First-principles data

r2SCAN+rVV10, from the Fermi surface predicts that YIrC (Pmmm, No. 47) has a ⟨ωp⟩ of 4.65 eV.
r2SCAN, from the Fermi surface gives Pt2MnAl (Fm-3m, No. 225) a ⟨ωp⟩ of 5.19 eV.
PBE, from the Fermi surface gives Zr3Os (Fm-3m) a ⟨ωp⟩ of 6.37 eV.
r2SCAN, from the Fermi surface predicts that MnP (P6_3/mmc, No. 194) has a ⟨ωp⟩ of 2.88 eV.
r2SCAN, from the Fermi surface predicts that W2NiB2 (Immm, No. 71) has a ⟨ωp⟩ of 3.41 eV.
r2SCAN, from the Fermi surface predicts that B19 Ti2NiCu (Pmm2, No. 25) has a ⟨ωp⟩ of 3.35 eV.
r2SCAN, from the Fermi surface gives Zr2HCl4 (Pm, No. 6) a ⟨ωp⟩ of 1.68 eV.
r2SCAN, from the Fermi surface gives LiAg2Ga (Fm-3m, No. 225) a ⟨ωp⟩ of 8.56 eV.
r2SCAN+rVV10, from the Fermi surface predicts that Pt4SbTe3 (Pm, No. 6) has a ⟨ωp⟩ of 5.39 eV.
PBE, from the Fermi surface gives V2Pd2Ga (I4/mmm, No. 139) a ⟨ωp⟩ of 4.00 eV.
r2SCAN, from the Fermi surface predicts that La4CH2Br2 (R-3m, No. 166) has a ⟨ωp⟩ of 2.68 eV.
r2SCAN+rVV10, from the Fermi surface gives AgZrTe5 (Cmcm, No. 63) a ⟨ωp⟩ of 3.41 eV.
r2SCAN, from the Fermi surface gives CaIn2 (P6_3/mmc, No. 194) a ⟨ωp⟩ of 2.04 eV.
r2SCAN, from the Fermi surface predicts that Rh3ZnAl2 (P-3m1, No. 164) has a ⟨ωp⟩ of 5.00 eV.
PBEsol, from the Fermi surface predicts that Y2Mo3Sn4 (Immm, No. 71) has a ⟨ωp⟩ of 2.85 eV.
r2SCAN, from the Fermi surface predicts that BaPtP (P6_3/mmc, No. 194) has a ⟨ωp⟩ of 4.65 eV.
r2SCAN, from the Fermi surface gives CaPdZn (Pnma, No. 62) a ⟨ωp⟩ of 4.82 eV.
r2SCAN+rVV10, from the Fermi surface gives SrAgSn (P6_3/mmc, No. 194) a ⟨ωp⟩ of 3.98 eV.
PBEsol, from the Fermi surface gives Sr3Si3H2 (Cmcm, No. 63) a ⟨ωp⟩ of 2.75 eV.
r2SCAN, from the Fermi surface gives SnP3 (R-3m, No. 166) a ⟨ωp⟩ of 3.68 eV.
r2SCAN+rVV10, from the Fermi surface predicts that Pt2Ag3 (P6_3/mmc, No. 194) has a ⟨ωp⟩ of 6.69 eV.
r2SCAN, from the Fermi surface gives PaWB2 (Pnma, No. 62) a ⟨ωp⟩ of 2.29 eV.
r2SCAN, from the Fermi surface predicts that NbPdGe (Pnma, No. 62) has a ⟨ωp⟩ of 2.72 eV.
r2SCAN, from the Fermi surface predicts that NbMnGe (Pnma) has a ⟨ωp⟩ of 2.59 eV.
r2SCAN, from the Fermi surface gives Fe3AuN (Pm-3m, No. 221) a ⟨ωp⟩ of 3.32 eV.
PBEsol, from the Fermi surface gives Hf3SbTe3 (P6_3/m, No. 176) a ⟨ωp⟩ of 1.84 eV.
r2SCAN, from the Fermi surface gives Fe7N (C2/m) a ⟨ωp⟩ of 3.32 eV.
r2SCAN+rVV10, from the Fermi surface predicts that Ba2W3As3 (P-6m2, No. 187) has a ⟨ωp⟩ of 1.86 eV.
PBEsol, from the Fermi surface gives TiNiP (Pnma, No. 62) a ⟨ωp⟩ of 2.14 eV.
r2SCAN, from the Fermi surface gives Zr2HI3Br3 (Amm2, No. 38) a ⟨ωp⟩ of 1.70 eV.
r2SCAN, from the Fermi surface predicts that TaNbS (P4/nmm, No. 129) has a ⟨ωp⟩ of 3.24 eV.
r2SCAN+rVV10, from the Fermi surface gives AuGe2SbTe4 (Cmmm, No. 65) a ⟨ωp⟩ of 3.86 eV.